According to PBEsol+DMFT, TaVPd10 [C2/m] has a calculated bandgap of 0.00 eV.

At the DFT (LDA) level, orthoenstatite-type magnesium metagermanate (biaxially strained by -1.5% in the (001) plane) shows a directional harmonic mean hole mass ⟨1/m_h*⟩⁻¹ of 6.116 m₀.

According to DFT-PBEsol, MnZr2Mg2 [I4/mmm] (uniaxial strain ε = -2% along [110]) has a cell volume per atom of 19.9 Å³ per atom.

At the TASK level, ZnMgRb2F6 [Fm-3m] (keeping the Rb2MgCdF6 lattice) shows a calculated minimum direct band gap of 8.066 eV.

According to DFT-r2SCAN, CoPd2NbSi4 [Pm] has an average of the 14 shortest interatomic distances from the Nb site of 2.884 Å.

According to HSE03, NiAl3 [P63/mmc] (on the lattice of IrAl3) has a calculated bandgap of 0.00 eV. Measurements on unstrained NiAl3 (Pnma) find a band gap of 0 eV (metallic, no gap).

At the SevenNet-0 (machine-learned potential) level, CuRhLu2Ge4 [Amm2] (remark: without LO-TO splitting) shows a highest phonon wavenumber at q = 0 (without LO–TO splitting) of 268 cm-1.

At the r2SCAN-L level, Co2IrW [Cmcm] (remark: doubtful: it includes the strain energy of another functional's geometry) shows a formation energy from the elements of -0.14 eV atom⁻¹.

At the DFT-PBEsol level, CoCrCaC2 [I-4m2] shows a formation energy from the elements of -0.13 eV atom⁻¹.

At the PBE0@PBE level, Pb2OF2 [P42/nmc] shows a calculated bandgap of 4.51 eV.

According to DFT-PBEsol, AlCu2 [Immm] has a bulk modulus B_0 of 144 GPa.

According to DFT-r2SCAN, InFe4Ti [F-43m] (remark: doubtful) has a formation energy from the elements of -0.10 eV atom⁻¹.

At the PET-OMat-S (machine-learned potential) level, Cu3Pb [Pmmn] shows a formation energy from the elements of 0.16 eV atom⁻¹.

According to PET-OMat-S (machine-learned potential), LaGeBi2 [P4/mmm] has a cell volume per atom of 28.7 Å³ per atom.

According to DFT-r2SCAN, BaZnO2 (barium zincate) [P3121] (uniaxial strain ε = +1% along [0001]) has an effective mass of electrons of 0.39 m₀.

According to DFT-HSE06, PtNi5Si3 [Amm2] (remark: doubtful: it includes the strain energy of another functional's geometry) has a formation energy from the elements of -0.62 eV atom⁻¹.

At the TASK level, GaAlRu4La4 [C2] (biaxially strained by -1.2% in the (100) plane) shows a calculated bandgap of 0.00 eV.

At the PET-OMat-S (machine-learned potential) level, Mn2CaCs2Te4 [C2/m] (biaxially strained by +0.8% in the (010) plane) shows an E_strained − E_unstrained of 0.553 meV/atom and an average in-plane stress (tensile positive) of 0.282 GPa.

According to r2SCAN-L, PdMnLa4N4 [Cmmm] has a DOS within ~0.2 eV of E_F of 0.219 states/eV per atom, a spin polarization ratio near the Fermi energy of -23.28 % and a largest local spin magnetic moment μ_spin of 3.390 μ_B.

According to PET-OMat-S (machine-learned potential), InB3P3As [Cm] (biaxially strained by -1% in the (001) plane) has an E_strained − E_unstrained of 1.940 meV/atom and an average in-plane stress (tensile positive) of -2.048 GPa.

At the DFT (LDA) level, Mn2AlGaN [P4/mmm] (remark: doubtful) shows a magnetocrystalline anisotropy energy (positive for an easy axis) of 0.110 meV/atom, a magnetocrystalline anisotropy energy density (positive for an easy axis) of 1.532 MJ/m³ and an orbital magnetic moment μ_L of the most magnetic species of 0.020 μ_B.

According to SG4, PdAg2Ba [Cmcm] (+1.6% (100) biaxial strain, out-of-plane dimension fixed) has a calculated bandgap of 0.00 eV.

At the DFT-r2SCAN level, CuRu9Fe2 [P4/mmm] (remark: doubtful) shows a DOS within ~0.4 eV of E_F of 1.003 states/eV per atom, a spin polarization ratio near the Fermi energy of -5.26 % and a largest local spin magnetic moment μ_spin of 2.683 μ_B.

According to HSE06+D3, CH5NO2 [Pc] (at 4 GPa) has a calculated minimum direct band gap of 6.054 eV.